DFT results

formula, space group, system, theory, remark, result
the reaction AlHF2* → AlHF* + F* on Al-terminated Ni2Al3(10-11), -, -, rev-vdW-DF2, this method puts whole depositions too far uphill, reaction energy (each species adsorbed separately) 0.24 eV
cubic Y2O3, Ia-3, "Ge on Y's site next to Si on Y's site, charge -2, C1 symmetry, local vibrational mode: the 3rd highest of 3, mainly a stretch of O-Si", RPBE at r2SCAN's lattice, "its lab check passed, but had no case like this", harmonic wavenumber 685 cm-1
diamond (C), -, "substitutional molybdenum (Mo_{C}), charge +2, Mo relaxed off the site, no free-carrier scattering, 1e20 defects/cm³", HSE06 (partly with r2SCAN force constants) + T-matrix and Boltzmann transport, "the same calculation in r2SCAN missed its lab check on dopants that give free carriers; from a small supercell, whose images affect the defect strongly", lattice thermal conductivity at 200 K 742 W/(m K); lattice thermal conductivity at 400 K 393 W/(m K); lattice thermal conductivity at 600 K 356 W/(m K)
(111) rs-MgO/rs-ZnO SL, -, "3 and 1 cation planes in turn, stress-free, space group R-3m, pseudocubic axes a ≤ b ≤ c", r2SCAN+rVV10, not checked against measurements, lattice constant a 4.206 Å; lattice constant b 4.206 Å; lattice constant c 4.206 Å; volume per formula unit 18.60 Å³; largest deviation of a cell angle from 90° 0.1 degrees
wurtzite GaN, "P6_3mc, no. 186", "vacancy-tin pair (V_{Ga}–Sn_{Ga}), charge +1, spin 3/2, about Cs symmetry, nucleus: Ga with 4 N at 1.93 to 1.94 Å, 1.94 Å from the atom with the most spin, mean of 2 alike", PBEsol on HSE06 geometries, the ground state is unsure; the isotropic part lacks core polarization, isotropic ⁶⁹Ga hyperfine coupling a -29.4 MHz; axial ⁶⁹Ga hyperfine coupling b (A∥ = a + 2b) 1.29 MHz
Os, "P6_3/mmc, no. 194", "interstitial carbon atom (C_{i}), under 1 bar each of CH4 and H2, if no compound forms", PBEsol on rescaled r2SCAN geometries, the same calculation in r2SCAN missed its lab check on heats of solution, log10 of the solubility in C atoms per host atom (100 °C) -48.7; log10 of the solubility in C atoms per host atom (400 °C) -24.7; log10 of the solubility in C atoms per host atom (800 °C) -13.4
In0.5Ga0.5As(110) (clean surface), -, "N atom (bonded to 2 C and Si, and to In of the surface) of intact adsorbed SiMe2(NMe2)2, coverage 0.69 per nm²", r2SCAN+rVV10, the alloy is an ordered stand-in, bond length N-C 1.48 Å; bond length N-Si 1.82 Å; bond length N-In (to the surface) 2.39 Å; height above the adsorbate-free surface's top heavy atom 1.7 Å
O on the N site at the (10-11) twin boundary in WC-type TaN, -, one solute atom per 0.90 nm², GGA-PBEsol, not checked against measurements, segregation energy from a substitutional site in bulk TaN (negative if bound) (most stable site) -0.65 eV
adsorbate-free Co(0001), -, "C atom (bonded to H and 2 C, and to Co of the surface; C-C 1.43 to 1.44 Å, C-surface Co 2.36 Å; one of 2 alike) of intact adsorbed PhSH, coverage 1.19 per nm²", r2SCAN+rVV10, "at best metastable, as a reacted form is lower", bond length C-H 1.09 Å; height above the adsorbate-free surface's top heavy atom 2.0 Å
"reaction of 5 MoI4 with 16 SiH2I2, both gaseous, to give solid Mo5Si3 plus 13 SiI4 and 16 H2 in the gas phase", -, -, ωB97M(2) with measured sublimation enthalpies and rev-vdW-DF2's formation energy of the solid, the same calculation in ωB97M-V missed its lab check, reaction enthalpy at 298 K -14.57 eV
a single Pd adatom on Al(111), -, -, RPBE, the same calculation in r2SCAN+rVV10 missed its lab check on barriers, hopping diffusion barrier in the easiest direction 0.069 eV
MgZnO2, Pmc21, "Mn on Zn's site, an ordered alloy", r²SCAN, -, Bader charge of the Mn atom (defect charge +2) 1.90 e; Bader charge of the Mn atom (defect charge +1) 1.72 e; Bader charge of the Mn atom (defect charge 0) 1.41 e
amorphous SiCN:H with a hydrogen content of 21 at.% (simulation cell Si46N32C26H28), -, "reaction Si-H + H2 → Si-H + H2 of one molecule with one Si-H bond, at one 1.49 Å bond picked for a low transition state, with the attacked Si bonded to 1 H, 1 N and 2 C, and the leaving H to 1 Si", PBE0-D3(BJ) on r2SCAN+rVV10 geometries, "the same calculation in r2SCAN+rVV10 missed its lab check on reaction energies; the glass is a bond-switching model; this glass's gap and easiest reactions may be those of defects; an exchange, so it measures only a rearrangement of the glass", "reaction energy (from the free gas and the empty glass, with the by-product removed to the gas, negative if favourable) 0.00 eV"
amorphous oxide with a metal composition of In:Ga:Zn = 2:1:3, -, "O atom (neighbours Zn at 1.92 Å (which has 4 O), Ga at 2.07 Å (5 O), Zn at 2.24 Å (5 O), In at 2.30 Å (5 O), In at 2.34 Å (5 O); 2.88 Å from the defect) at an O vacancy (charge +2; the missing O was bonded to 3 In and 1 Zn; nearest metals In at 2.3 Å, In at 2.3 Å, In at 2.4 Å, Zn at 2.8 Å and Zn at 3.3 Å), 1 eV broadening, energy scale calibrated to ZnO's measured peak", r2SCAN with a full core hole, such values missed their lab check; a learned potential made the glass, onset of the O K-edge absorption (where the cross-section reaches 0.25 Mb) 531.65 eV; centroid of the O K-edge absorption (over 528 to 548 eV) 538.57 eV; peak energy of the O K-edge absorption (1st of 4 peaks) 533.1 eV; peak energy of the O K-edge absorption (2nd of 4 peaks) 535.1 eV; peak energy of the O K-edge absorption (3rd of 4 peaks) 540.0 eV; peak energy of the O K-edge absorption (4th of 4 peaks) 547.3 eV
amorphous In-Zn-O with In:Zn = 1:5, -, "O atom (bonded to 4 Zn; 3.59 Å from the defect) at interstitial H (charge +1; as a hydroxyl; nearest metals Zn at 2.2 Å, Zn at 2.4 Å, Zn at 2.4 Å, Zn at 2.7 Å and In at 2.7 Å)", r²SCAN, such values missed their lab check; a learned potential made the glass; includes a lasting rearrangement of the glass, quadrupole coupling C_Q of ¹⁷O 2.81 MHz; field-gradient asymmetry η 0.71
amorphous Ga-Zn-O with Ga:Zn = 1:2, -, "Ga atom (bonded to 4 O at 1.81 to 1.89 Å), defect-free, quenched sample 3", r2SCAN with semicore states, such values missed their lab check; a learned potential made the glass, quadrupole coupling C_Q of ⁷¹Ga -20.3 MHz
"hydrogenated amorphous carbon (a-C:H, 36 at.% H, C96H54 cell)", -, "reaction C=C + NH3 → C(NH2)-CH of one molecule with one C=C bond, at one 1.32 Å bond picked as typical, with the attacked C bonded to 3 C, and the double bond's other C to 3 C at angles of 116° and 126° to the bond", r2SCAN+rVV10, "barely checked against measurements; the glass is a bond-switching model; probably about 0.2 eV too low, to judge by coupled cluster on molecules", transition-state energy (relative to the free gas and the empty glass) 3.07 eV; activation barrier (from the molecule's lowest state beside the bond) 3.55 eV
amorphous-phase In2O3, -, nearest metal to an H on metal at an O vacancy holding two H (charge 0), LAK ΔSCF on r2SCAN geometries, not checked against measurements; a learned potential made the glass; some sites aren't minima in HSE06; some sites include a lasting rearrangement of the glass, "core-level In 3d binding-energy shift (relative to its element's mean in the defect-free film, mean over 14 sites where that is In) 0.15 eV; core-level In 3d binding-energy shift (relative to its element's mean in the defect-free film, lowest of 14 sites where that is In) -0.32 eV; core-level In 3d binding-energy shift (relative to its element's mean in the defect-free film, highest of 14 sites where that is In) 0.57 eV; scatter (1σ) of the core-level In 3d binding-energy shift (over 14 sites where that is In) 0.25 eV; core-level In 3d binding-energy shift (relative to its element's mean in the defect-free film, mean over the 4 sites where it's bonded to 4 O and 1 H) 0.27 eV; core-level In 3d binding-energy shift (relative to its element's mean in the defect-free film, mean over the 6 sites where it's bonded to 5 O and 1 H) 0.00 eV"
the aqueous cleavage of the Si-O bond of Si(OH)3-OSn(OH)3 (a cluster model of a silicate of Sn) by water, -, "3 further explicit waters, in pure water, associative path", ωB97M-V/C-PCM//B3LYP-D4, "this method missed its lab check; includes the metal's uptake of water; the metal may hold too few waters; forms with a further bridge, which can be much lower, were left out", "Gibbs energy of the first intermediate relative to the separated reactants (adduct, 25 °C) 13.3 kJ/mol; Gibbs energy of the second transition state relative to the separated reactants (H transfer, 25 °C) 14.7 kJ/mol; Gibbs energy of the second intermediate relative to the separated reactants (adduct, 25 °C) -4.4 kJ/mol; Gibbs energy of the third transition state relative to the separated reactants (Si-O breaks, 25 °C) 4.7 kJ/mol"
the reaction SiCl4* → SiCl3* + Cl* on Ru/Si-terminated CsCl-type RuSi(110) precovered with 6.2 Cl per nm², -, 0.97 nm² cell, rev-vdW-DF2, the search may have missed a lower arrangement of the layer; DFT didn't follow the whole path, Cl-Si distance in the transition state (breaking bond) 2.31 Å; magnitude of the transition state's imaginary frequency (rigid slab) 55 cm-1; net Bader charge on the adsorbate in the transition state -0.26 e; zero-point correction to the forward barrier -0.02 eV
Hf(CpH)(NH2) adsorbed on Hf/N-terminated HfN(100), -, -, r2SCAN+rVV10//rev-vdW-DF2, the same calculation in rev-vdW-DF2 missed its lab check, "formation energy (against Hf(s), CH4(g), NH3(g) and H2(g)) 3.53 eV"
adsorbate-free W(110), -, "O atom (bonded to H and O) of intact adsorbed H2O2, coverage 0.88 per nm²", r2SCAN ΔSCF on r2SCAN+rVV10 geometries, "not checked against measurements; at best metastable, as a reacted form is lower", "core-level O 1s binding-energy shift (relative to O bonded to H and O in gaseous H2O2, after adding the adsorbate-free surface's work function) -4.84 eV; initial-state part of the O 1s shift (relative to O bonded to H and O in gaseous H2O2, after adding the adsorbate-free surface's work function) 0.78 eV; final-state (screening) part of the O 1s shift (relative to O bonded to H and O in gaseous H2O2, after adding the adsorbate-free surface's work function) -5.62 eV"
theta-Al2O3, -, "oxygen divacancy (V_{O}–V_{O}), charge -1, spin 1/2, on the O site with 3 Al at a mean 1.83 Å and the O site with 3 Al at a mean 1.79 Å, about C1 symmetry, nucleus: Al with 6 O at 1.84 to 2.04 Å, 5.28 Å from the atom with the most spin", DD-PBE0 on HSE06 geometries, -, quadrupole coupling eQVzz/h of ²⁷Al 3.47 MHz; net spin on the atom (in its Voronoi cell) 0.006 electrons
hydroxylated (-111) surface of monoclinic HfO2 with 2.3 terminal OH/nm² and 2.3 bridging OH/nm², -, "band of the O-H stretch of OH bonded to two Hf (one mode per cell) at the reacting site after the step O-MoF5* + H2O → O-MoF4(OH)* + HF (earlier: MoF6 binds at O-H and loses F as HF), 1.3 nm² cell", r2SCAN+rVV10, "other bonds also changed, which the equation doesn't show; the product may have lower forms", mean length of the stretching bonds 0.960 Å; Cartesian force constant between the bond's two atoms (along the bond) 50.5 eV/Å²
adsorbate-free Rh(111), -, "I atom (in I3Ti; bonded to Ti, and to Rh of the surface) of reacted TiI4 (split into I3Ti (on Rh) and I (on Rh)), coverage 1.01 per nm²", r2SCAN+rVV10, other products may be lower, bond length I-Ti 2.75 Å; bond length I-Rh (to the surface) 2.70 Å; height above the adsorbate-free surface's top heavy atom 2.8 Å
anatase TiO2, I41/amd, "Co on Ti's site, charge 0, spin 1/2, about C2v symmetry, nucleus: Ti with 6 O at 1.94 to 1.96 Å, 3.74 Å from the atom with the most spin, mean of 2 alike", HSE, "not checked against measurements; a lower, rearranged state exists", quadrupole coupling eQVzz/h of ⁴⁷Ti 10.4 MHz; field-gradient asymmetry η 0.16
CMo2, "Pbcn, no. 60", "ζ-Fe2N-type structure, axes a < c < b, in shear on (010) along [001], other stresses relaxed", r²SCAN, -, strain energy (at 1.4% shear strain) 1.1 meV/atom; strain energy (at 3.5% shear strain) 7.1 meV/atom; strain energy (at 7% shear strain) 27.7 meV/atom; strain energy (at 10.5% shear strain) 60.2 meV/atom; strain energy (at 14% shear strain) 101.3 meV/atom; strain energy (at 17.5% shear strain) 148.7 meV/atom
beta-N4Si3, "P6_3/m, no. 176", "oxygen-phosphorus pair (O_{i}–P_{Si}), charge 0, Cs symmetry, local vibrational mode: the 3rd highest of 3, mostly of atoms other than the defect's P and O, in a phonon gap", r²SCAN, "its lab check passed, but had no case like this", harmonic wavenumber 793 cm-1
oxygen-vacancy–hydrogen complex near the interface of an amorphous ZrO2 film on amorphous Al2O3, -, 0.1 Å into the amorphous Al2O3 from interface 1, HSE, one site in one model; the defect moves or rebonds away from this site; includes a wider rearrangement of the stack; not checked against measurements, binding energy (positive if bound) relative to a free H atom (charge +1 before and after) 2.21 eV
"TiN(100), initially bare, with N swapped for 3 Cl at 1.4 nm⁻²", -, "recoil ejection of TiCl from the surface, kick along the outward normal to the group TiCl as a whole with ligands that it shared with its neighbours, which has 4 Ti-N and 3 Cl-Ti bonds to the surface and whose Ti lies 2.53 Å below the highest atom, 0.71 nm² cell at 0 K, one trajectory after a recoil of 9.946 eV, the departing fragment being the kicked atoms with any ligands that hung on them, less any that have broken away", r2SCAN molecular dynamics, -, force pulling the departing fragment back (at 100.04 fs) 0.21 eV/Å; force pulling the departing fragment back (at 118.9 fs) -0.50 eV/Å; force pulling the departing fragment back (at 135.15 fs) 1.09 eV/Å; force pulling the departing fragment back (at 154.79 fs) 2.58 eV/Å; force pulling the departing fragment back (at 180.05 fs) 2.83 eV/Å
NH3* → NH2* + H* on Al/Cu-terminated θ-CuAl2(101), -, -, optB88-vdW//rev-vdW-DF2, not checked against measurements, reaction energy (each species adsorbed separately) -0.38 eV
an intermediate of the gas-phase ligand exchange RhCl(CO)2 + BBr3 → RhBr(CO)2 + BBr2Cl, -, "singlet, with both the old and the new bonds", r2SCAN-D4//ωB97X-D3(BJ), not checked against measurements, enthalpy at 298 K relative to the separated reactants -109.9 kJ/mol